DFT results

- amorphous InGaZnO4 with 12.0 HBr nm⁻² adsorbed on the clean surface, removal of one surface atom as GaBr3(g), 1.16 nm² surface cell: rev-vdW-DF2//r2SCAN+rVV10 (remark: not checked against measurements; a rebuilt layer, which a real surface needn't reach; an upper bound; one patch of a glass that a learned potential made) removal energy at the easiest site found, with any ligands taken from the surface 2.08 eV
- amorphous HfO2 with 5.0 HBr nm⁻² adsorbed on the clean surface, removal of one surface atom as HfBr4(g), 1.20 nm² surface cell: rev-vdW-DF2//r2SCAN+rVV10 (remark: not checked against measurements; a rebuilt layer, which a real surface needn't reach; an upper bound; one patch of a glass that a learned potential made) removal energy at the easiest site found, with any ligands taken from the surface 3.75 eV
- initially bare Si0.5Ge0.5(100), with buckled dimers (p(2×2)), after adsorbing 16.3 F per nm², removal of one surface atom as SiF4(g), 1.23 nm² surface cell: RPBE//r2SCAN+rVV10 (remark: not checked against measurements; a rebuilt layer, which a real surface needn't reach; an upper bound; one random arrangement of the alloy) removal energy at the easiest site found, with any ligands taken from the surface 0.26 eV
- bare buckled-dimer Ge(100), p(2×2) cell, following HCl adsorption to 1.6 × 10¹⁴ molecules cm⁻², removal of one surface atom as GeCl2(g), 1.28 nm² surface cell: r2SCAN+rVV10 (remark: not checked against measurements; an upper bound) removal energy at the easiest site found, with any ligands taken from the surface 3.96 eV
- WZ-ZnO(10-10) (clean surface + 17.9 H_ads per nm²), removal of one surface atom as H2O(g), 1.34 nm² surface cell: HSE06//r2SCAN+rVV10 (remark: not checked against measurements; a rebuilt layer, which a real surface needn't reach; an upper bound) removal energy at the easiest site found, with any ligands taken from the surface 0.42 eV
- restructured hexagonal La2O3(0001) surface, hydroxylated with OH groups, onto which 5.0 HF per nm² have been adsorbed, removal of one surface atom as LaF3(g), 1.20 nm² surface cell: rev-vdW-DF2//r2SCAN+rVV10 (remark: not checked against measurements; a rebuilt layer, which a real surface needn't reach; an upper bound) removal energy at the easiest site found, with any ligands taken from the surface 4.78 eV
- Cu(110) + 1.4 O/nm² (adsorbed on the bare surface), removal of one surface atom as Cu(g), 0.72 nm² surface cell: r2SCAN+rVV10 (remark: not checked against measurements; an upper bound) removal energy at the easiest site found, with any ligands taken from the surface 4.39 eV
- Pd(111) + 5.1 H/nm² (adsorbed on the bare surface), removal of one surface atom as Pd(g), 0.79 nm² surface cell: rev-vdW-DF2//r2SCAN+rVV10 (remark: not checked against measurements; an upper bound; its electronic state is in doubt; r2SCAN+rVV10's magnetism here may be an artefact) removal energy at the easiest site found, with any ligands taken from the surface 5.02 eV
- diamond(100) slab with H surface coverage of 19.8 atoms per square nanometre, built from the bare (2×1) surface with symmetric dimers, removal of one surface atom as CH4(g), 1.01 nm² surface cell: r2SCAN+rVV10 (remark: not checked against measurements; a rebuilt layer, which a real surface needn't reach; an upper bound; r2SCAN+rVV10's magnetism here may be an artefact) removal energy at the easiest site found, with any ligands taken from the surface 0.81 eV
- initially bare Al(110), after adsorbing 13.3 F per nm², removal of one surface atom as AlF3(g), 0.90 nm² cell: RPBE//r2SCAN+rVV10 (remark: not checked against measurements; a rebuilt layer, which a real surface needn't reach; an upper bound) removal energy at the easiest site found, with any ligands taken from the surface 1.62 eV
- bare buckled-dimer Si(100), p(2×2) cell, following HCl adsorption to 1.7 × 10¹⁴ molecules cm⁻², removal of one surface atom as SiCl2(g), 1.18 nm² surface cell: HSE06//r2SCAN+rVV10 (remark: not checked against measurements; an upper bound) removal energy at the easiest site found, with any ligands taken from the surface 5.26 eV
- fluorinated α-Al2O3(0001), with 15.3 bridging F per nm², after replacing 2.9 O per nm² by 2 F each, removal of one surface atom as AlF3(g), 1.37 nm² surface cell: HSE06//r2SCAN+rVV10 (remark: not checked against measurements; a rebuilt layer, which a real surface needn't reach; an upper bound) removal energy at the easiest site found, with any ligands taken from the surface 2.32 eV
- initially clean β-Si3N4(10-10) with 3.0 N/nm² replaced by Cl (3 Cl per N), removal of one surface atom as SiCl4(g), 1.32 nm² surface cell: rev-vdW-DF2//r2SCAN+rVV10 (remark: not checked against measurements; a rebuilt layer, which a real surface needn't reach; an upper bound; this coverage is unstable against its neighbours, or a lower structure was missed) removal energy at the easiest site found, with any ligands taken from the surface 5.35 eV
- Mo(100) + 10.1 N/nm² (adsorbed on the bare surface), removal of one surface atom as Mo(g), 0.79 nm² surface cell: rev-vdW-DF2//r2SCAN+rVV10 (remark: not checked against measurements; a rebuilt layer, which a real surface needn't reach; an upper bound; r2SCAN+rVV10's magnetism here may be an artefact) removal energy at the easiest site found, with any ligands taken from the surface 7.71 eV
- (111)-oriented bixbyite In2O3 fluorinated to 3.4 bridging F per nm² and then covered with 2.3 adsorbed HF per nm², removal of one surface atom as InF3(g), 1.78 nm² surface cell: RPBE//r2SCAN+rVV10 (remark: not checked against measurements; a rebuilt layer, which a real surface needn't reach; an upper bound) removal energy at the easiest site found, with any ligands taken from the surface 2.06 eV
- initially clean NiAl(110) after adsorption of 4.3 F atoms per nm², removal of one surface atom as AlF3(g), 0.92 nm² surface cell: RPBE//r2SCAN+rVV10 (remark: not checked against measurements; a rebuilt layer, which a real surface needn't reach; an upper bound) removal energy at the easiest site found, with any ligands taken from the surface 1.49 eV